Simulation summary

DD-PBE0 on HSE06 geometries gives Ge_{Al}-Be_{Al} in 2H-AlN (charge +1, spin 1/2, about C1 symmetry, nucleus: N with 3 Al at 1.88 to 1.89 Å, with the most spin) an isotropic part of the nitrogen-14 hyperfine tensor of 21.7 MHz, a ¹⁴N anisotropic hyperfine constant b (A∥ = a + 2b) of 35.3 MHz, a ¹⁴N nuclear quadrupole coupling constant of 5.70 MHz and a net spin within the atom's Voronoi cell of 0.762 electrons.
DD-PBE0 on HSE06 geometries gives N_{i}-Ti_{Si} in 4H-SiC (4H polytype, charge 0, spin 1/2, on the quasi-cubic site of Si, about Cs symmetry, nucleus: Ti with 1 N at 1.92 Å and 4 C at 2.01 to 2.06 Å, part of the defect, 1.92 Å from the atom with the most spin) a net spin within the atom's Voronoi cell of -0.007 electrons.
TASK on r2SCAN geometries predicts that F-43m AlSb with [Zn_Al] = 1.1×10²¹ cm⁻³ (6.25% of Al sites) (ordered doping with neutral centers, lattice parameters constrained to undoped r2SCAN+rVV10 values, excluding spin-orbit coupling) (remark: not checked against measurements) has an EV − EF of 0.263 eV and an εc − εF of 2.286 eV.
binary-encounter-Bethe (BEB) theory on Hartree-Fock orbitals with an ωB97M-V threshold predicts that gaseous Zr(NHtBu)(OMe)3 (name: (tert-butylamido)trimethoxozirconium) (remark: not checked against measurements) has a total electron-impact ionization cross section at 10 eV of 0.369 Å², a total electron-impact ionization cross section at 12 eV of 0.839 Å², a total electron-impact ionization cross section at 15 eV of 3.11 Å², a total electron-impact ionization cross section at 20 eV of 8.99 Å², a total electron-impact ionization cross section at 30 eV of 18.4 Å² and a total electron-impact ionization cross section at 50 eV of 26.9 Å².
LAK on r2SCAN geometries gives a Ga atom (bonded to 4 O at 1.81 to 1.90 Å) in amorphous In-Ga oxide (In:Ga = 2:1) (defect-free, quenched sample 6) (remark: such values missed their lab check; a learned potential made the glass) a NQCC C_Q for Ga-71 of 19.6 MHz.
transition-state theory with Eckart tunneling on PW6B95-D3(BJ)//ωB97X-D3(BJ) predicts that the protonolysis reaction IrCl3(g) + H2O2(g) → Ir(OOH)Cl2(g) + HCl(g) (remark: the same calculation in ωB97M-V missed its lab check on rates; overstated, as the saddle lies below the reactants; strong spin-orbit coupling is left out) has a log₁₀ of the second-order rate constant (cm³ molecule⁻¹ s⁻¹) in the infinite-pressure limit at 100 °C of -12.4, a log₁₀ of the second-order rate constant (cm³ molecule⁻¹ s⁻¹) in the infinite-pressure limit at 200 °C of -12.7, a log₁₀ of the second-order rate constant (cm³ molecule⁻¹ s⁻¹) in the infinite-pressure limit at 300 °C of -12.9 and a log₁₀ of the second-order rate constant (cm³ molecule⁻¹ s⁻¹) in the infinite-pressure limit at 400 °C of -13.0.
PBEsol predicts that C diffusion along the Σ9 (111)/(-1-15)[1-10] asymmetric tilt grain boundary in fcc Cu (remark: the same calculation in r2SCAN missed its lab check) has an excess energy of C on a substitutional site over the most favorable C configuration there of 0.75 eV.
harmonic transition-state theory on optB88-vdW//rev-vdW-DF2 gives reaction of adsorbed Ru(acac)3 with adsorbed O to Ru(acac)2* + CH3C(O)2CHC(CH3)O* on Ru(10-11) (acac: acetylacetonate) (remark: the same calculation in rev-vdW-DF2 missed its lab check on barriers; the saddle is only one stage's, and another may be higher; the barrier may be far too high, as the path may not begin at the reactant's lowest pose; DFT didn't follow the whole path) a log10 of the reverse reaction rate per site in s⁻¹ at unit coverages and 300 °C of 0.7.
r2SCAN+rVV10 predicts that the band of the bend of CH bonded to two C (mixed with the C-C stretch of CH bonded to two C; the 2nd highest in wavenumber of 9 such; one mode per cell) at the reacting site after the step O-H* + SiPh(OMe)3 → O-SiPh(OMe)2* + MeOH on hydroxylated α-Al2O3(0001), with 15.3 bridging OH per nm² (1.4 nm² cell) (remark: the product may have lower forms) has a proportion of the band due to the named motion of 63 %.
LAK with a full core hole on r2SCAN geometries predicts that an O atom (neighbours Ga at 1.87 Å (which has 5 O), Zn at 1.94 Å (4 O), Ga at 2.07 Å (5 O), Zn at 2.21 Å (5 O)) in amorphous Ga-Zn oxide (Ga:Zn = 1:1) (defect-free, quenched sample 8, 1 eV broadening, energy scale calibrated to ZnO's measured peak) (remark: not checked against measurements; a learned potential made the glass) has an O K-edge absorption cross section at the 1st of 3 peaks of 1.14 Mb, a peak absorption cross section at the oxygen K edge (2nd peak out of 3) of 0.65 Mb and an O K-edge XANES peak cross-section (peak 3 of 3) of 0.74 Mb.
r2SCAN-D4/SMD//B3LYP-D4 predicts that the H2PO4⁻-induced splitting of the Si–N bond of the water-solvated silicon nitride cluster Si(OH)F2-NHSiH3 (3 additional explicit H₂O, etchant at 1 mol L⁻¹, associative reaction path) (remark: this method missed its lab check; ωB97M-V's Si-N barriers are far below those from measured etch rates) has an overall free-energy barrier ΔG‡ (25 °C, largest climb from the reactants or any earlier minimum) of 13.0 kJ/mol and a log10 of the per-bond transition state theory rate in s⁻¹ at 25 °C in 1 M etchant of 10.5.
r2SCAN ΔSCF on HSE06 geometries predicts that an O atom (bonded to 3 Zr at 1.99 to 2.12 Å; 2.6 Å from the defect's centre; 1.5 Å into the amorphous ZrO2 from the interface) at an O vacancy (charge +2; 1.9 Å into the amorphous ZrO2 from the interface) in a stack of ZrO2 on Al2O3 (both amorphous) (remark: atoms' shifts narrowly missed their lab check; one small model of the interface; includes a wider rearrangement of the stack; atoms move off their sites; the defect has rebonded away from its first site) has an O 1s binding energy shift with respect to the same atom without the defect of 0.33 eV.
HISS gives an O vacancy near the interface of amorphous SiO2 on one-layer MoS2 (interface 1, depth 6.1 Å into a-SiO2, 2 silicon neighbors) (remark: one site in one model; the same calculation in HSE06 missed its lab check) a defect effective U parameter centered on charge state +1 of -0.57 eV.
r2SCAN+rVV10 with HSE06 band edges + a hydrogenic model with r2SCAN's band mass gives a Li_{i} center in wurtzite CdSe (best-case growth conditions for incorporation, μ_Li = -1.41 eV with the elemental standard state as zero) (remark: a lower state may be missing; not checked against measurements) an E_form at the VBM (q = 0) of 0.64 eV.
r²SCAN gives N_{O}-N_{O} in baddeleyite-type HfO2 (on O bonded to 3 Hf at 2.08 Å on average and O bonded to 3 Hf at 2.08 Å on average, magnetization 1 μB per cell at charge +1 and 0 μB per cell at charge 0) (remark: it has rearranged away from the named sites; one charge is never the lowest (negative U); the host also self-traps holes; such barriers missed their lab check, and real ones can be far lower) a nonradiative hole capture barrier in the Marcus approximation, charge state 0 before capture of 0.15 eV.
r2SCAN+rVV10 gives the reaction Cd* + 2 F* + Ga(NMe2)3(g) → Cd vacancy + CdF(NMe2)(g) + GaF(NMe2)2(g) at a top Cd atom (originally bonded to 7 F) on CdF2 (111) (1.50 nm^2 surface supercell) (remark: this method missed its lab check on which materials etch) a total reaction energy per atom removed of 4.63 eV.
RPBE//rev-vdW-DF2 predicts that the reaction Ni(EtCp)2(g) + SiH3Cl(g) → NiSi(s) + 2 cyclo[C(CHCH3)CHCHCHCH](g) + 2 H2(g) + HCl(g) (remark: this method missed its lab check, putting depositions too far uphill) has a reaction energy from total electronic energies of 0.81 eV, a ΔG_rxn (200 °C, each gas at 1 bar) of -1.41 eV, a ΔG_rxn (300 °C, each gas at 1 bar) of -1.80 eV and a ΔG_rxn (400 °C, each gas at 1 bar) of -2.20 eV.
RPBE on r2SCAN geometries predicts that one impact of a neutral 5 eV O atom on NH2/NH-terminated amorphous Si3N4 after structural rearrangement (normal incidence, impact line 1.12 Å from a N atom 4.2 Å below the top and 0.41 Å from a Si atom 5.2 Å below the top, slab at 0 K, at peak force on the projectile) (remark: not checked against measurements; one trajectory, not a mean; a learned potential made the glass) has a potential energy with respect to the substrate at rest and the projectile at infinite separation of 1.31 eV.
HISS gives O_i near the a-HfO2/a-InGa3Zn2O8 interface (3.4 Å deep in a-HfO2 from interface 2, 2 Hf + 1 O bonded in charge state +2, 3 Hf bonded in charge state -2, EF = VBM of amorphous InGa3Zn2O8, O2-molecule chemical potential) (remark: one site in one model; the defect moves or rebonds away from this site; its depth differs with its charge; not checked against measurements) a formation energy of the -1 charge state of 3.21 eV and a formation energy of the -2 charge state of 4.96 eV.
rev-vdW-DF2 predicts that the band of the rock of CH3 bonded to C (the highest in wavenumber of 5 such; one mode per cell) at the reacting site after the step O-HfCl3* + tBuOH → O-HfCl2(OtBu)* + HCl (earlier: HfCl4 binds at O-H and loses Cl as HCl) on (101)-oriented alpha-cristobalite SiO2 with 4.9 Q3 Si-OH surface sites per nm² (supercell cross-section 1.6 nm²) (remark: such values missed their lab check in r2SCAN+rVV10; the product may have lower forms) has a harmonic frequency of 1152 cm-1.
optB88-vdW on rev-vdW-DF2 geometries gives an ordered monolayer of the amine C8H19N (R-NH2 → RNH2*, R = octyl) on bare β-Mo2N(001) (3.69 molecules per nm², 2 per cell) (remark: not checked against measurements; r2SCAN+rVV10's magnetism here may be an artefact; noisy by about 0.05 eV) a work function of the unfunctionalized surface of 4.15 eV.
r²SCAN gives an O atom (bonded to 2 In and 1 Ga; 3.81 Å from the defect) at an O vacancy holding one H (charge -1; as H on metal; the missing O was bonded to 2 Ga; nearest metals Ga at 1.4 Å, Ga at 1.7 Å, Ga at 2.6 Å, In at 2.9 Å and In at 3.5 Å) in indium gallium oxide (amorphous, 1 In per 2 Ga) (remark: such values missed their lab check; a learned potential made the glass; metals trap two of the electrons, and in HSE06 such forms are almost never as stable as charge +1) a C_Q (e²qQ/h) of ¹⁷O of 5.27 MHz and a ηQ of 0.06.
r2SCAN+rVV10 gives one Ne atom in Ta2O5 in the amorphous state (at one cell's bottleneck, in a ring of 5 Ta and 5 O atoms, centred 1.72 Å from the nearest atom of the undisturbed glass, closest contact Ne to O 2.23 Å, at the transition state) (remark: a learned potential made the glass; the top is approximate, as no saddle converged) an atoms-in-molecules (AIM) charge on neon of -0.05 e, a largest atomic displacement u_max (glass atoms only) of 0.51 angstrom and a glass strain energy of 0.50 eV.
RPBE predicts that a regular Si-O bond near the interface of SiO2 on Si0.75Ge0.25(001) strained to Si (0.8 Å into the amorphous SiO2 from interface 1, total charge 0, reaction: among the atoms of Si-O + HCl, a step that breaks Cl-H and forms Si-Cl and O-H) (remark: one path at one site in one model; a more direct path may be much lower; not checked against measurements) has an ETS − EIS of 1.19 eV and an activation energy of the reverse reaction of 0.06 eV.